* (010)-oriented monoclinic ZrO2 between two (001)-oriented TiN electrodes with O added at an areal density of 5.5 nm⁻², Zr atom (bonded to 6 O at 2.02 to 2.27 Å and 1 Cl at 2.57 Å; bonded to the added Cl; 3.5 Å into the monoclinic ZrO2(010) from the electrode's outer plane) at interstitial Cl (2.3 Å into the monoclinic ZrO2(010) from the electrode's outer plane) in a stack: PBEsol ΔSCF on r²SCAN geometries (remark: atoms' shifts narrowly missed their lab check; one small model of the interface; a final state screened by an electron from the metal, up to 1 eV under the poorly screened one; the oxide's binding energies are probably too high) Zr 3d chemical shift with respect to ZrF4 vapour (solid's binding energy from the Fermi level, vapour's from the vacuum level) -9.41 eV